DFT results

| compound | case | theory | remark | result |
|---|---|---|---|---|
| (2×1) Ge(100) with one bromine atom chemisorbed on each atom of the surface dimers | etch step (*Ge)2(*GeBr)GeBr + H2O(g) → (*Ge)2GeBr(OH) + *GeHBr (H2O breaking the Ge-Ge dimer bond), 1.28 nm² cell | r²SCAN+rVV10 | - | out-of-plane dipole change per cell at the transition state (relative to the surface before reaction, positive outwards) 0.10 e Å; Hirshfeld charge at the saddle point on the O atom taking part in the reaction -0.20 e; Hirshfeld charge at the saddle point on the H atom taking part in the reaction 0.03 e; Δμ_⊥ per cell (initial surface → adsorbed products, outward positive) 0.02 e Å |
| α-cristobalite SiO2(101) surface with 4.9 single silanols/nm² | etch step (*O)ZrF3 + HCl(g) → *OH + ZrClF3(g) (HCl breaking the last Zr-O back bond; once the site has reacted with 2 HF; Zr in place of the reacting Si atom; the site also has a dative bond to *OH), 1.63 nm² cell | r²SCAN+rVV10 | - | change in outward dipole moment per cell after the reaction step and removal of any gaseous product, relative to the surface before the step 0.45 e Å |
| Si(111) with a single fluorine atom chemisorbed on each first-layer silicon atom | etch step (*Si)SiF3 + Cl2(g) → *SiCl + SiClF3(g) (Cl2 breaking the last Si-Si back bond; once the site has reacted with 2 F2), 1.15 nm² cell | r²SCAN+rVV10 | an adsorbed atom starts beneath the surface; may include the relief of strain in an etched pit | change in outward dipole moment per cell after the reaction step and removal of any gaseous product, relative to the surface before the step 0.12 e Å |
| AlN(10-10) with each surface Al terminated by one F and each surface N by one H | etch step *Al + *NH2 + HBr(g) → *Al-Br + NH3(g) (HBr turning NH2 into NH3; once the site has reacted with 1 HBr), 0.93 nm² cell | r²SCAN+rVV10 | the reference surface relaxed to a lower form; the saddle covers only a later part of the step | out-of-plane dipole change per cell at the transition state (relative to the surface before reaction, positive outwards) -0.04 e Å |
| H-covered Si0.5Ge0.5(100) surface (2×1, 1 H on each dimer atom) | etch step (*Ge)(*GeH)(*Si)SiH → the surface without it + SiH2(g) (SiH2 leaving, with its neighbour's H), at the Si that starts bonded to H at 1.49, Si at 2.36, Ge at 2.40 and Ge at 2.45 Å, whose 2.40 Å bond breaks, whose 2.36 Å bond breaks, whose 2.45 Å bond breaks, 1.22 nm² cell | r²SCAN+rVV10 | one random arrangement of the alloy; the saddle covers only part of the step | out-of-plane dipole change per cell at the transition state (relative to the surface before reaction, positive outwards) -0.02 e Å; Hirshfeld charge at the saddle point on the H atom taking part in the reaction -0.04 e |